Formula, Space group, Functional, Relative total energy (P6522 phase taken as zero) [meV per atom]
SiO2, "P6222, no. 180", PBEsol, 0.27